Simulation summary

Ta4B3 (space group #220)
functional: r2SCAN
net magnetization: 0.00 Bohr magnetons per atom